trigonal AlBN2 [No. 156] was studied in DFT (LDA), where its formation energy equals -1.24 eV per atom.
AgAl3 [R-3m] was studied in MACE-MPA-0 (machine-learned potential), where its volume equals 16.7 Å³ per atom.
Within DFT-PBE, tetragonal PbSnO3 [No. 99] (remark: without LO-TO splitting) is found to have a highest zone-center phonon of 604 cm⁻¹.
Within r2SCAN+D3(BJ), a two-dimensional structure of Cd2ZnCl6 (biaxial strain ε∥ = +3.6%) is found to have an ionization energy of 8.27 eV.
Within PBE+D3(BJ), orthorhombic AuO2 [No. 63] ([100] axis strained uniaxially by +0.8%) is found to have a volume of 13.9 Å³ per atom.
Within DFT-PBE, monoclinic Mg4CuGaO6 [No. 10] (pressurized to 2 GPa) is found to have a calculated smallest direct gap of 0.761 eV.
Within DFT-PBE, orthorhombic Pd5CoSi2Ge [No. 38] (remark: doubtful: it includes the strain energy of another functional's geometry) is found to have a formation energy of -0.47 eV per atom.
4H-SiC [No. 186] was studied in LDA (VWN), where its hole mass (harmonic mean over directions) equals 0.636 m_e. Measurements on it find a hole mass of 1 m_e (4H, density-of-states).
monoclinic ordered Si0.5Ge0.5 [No. 8] was studied in DFT (r2SCAN), where its lattice constant a equals 13.01 Å, its lattice constant b equals 3.923 Å, its lattice constant c equals 5.549 Å, its density equals 3.917 g/cm³, its mean distance to the nearest neighbour equals 2.379 Å and its β of the conventional cell equals 115.2 °.
Within optB88-vdW, trigonal Ta2WCN2 [No. 156] is found to have a density of states within about 0.2 eV of the Fermi level of 0.115 states/eV per atom.
tetragonal ordered Mg0.5Hg0.5I2 [No. 115] ((001)-plane biaxial strain: +0.75%) was studied in GW (G₀W₀@LDA), where its calculated smallest direct gap equals 2.893 eV.
tetragonal VTaC2 [No. 123] was studied in r2SCAN+rVV10, where its density of states within about 0.2 eV of the Fermi level equals 0.479 states/eV per atom and its mean Fermi velocity equals 5.449 10⁵ m/s.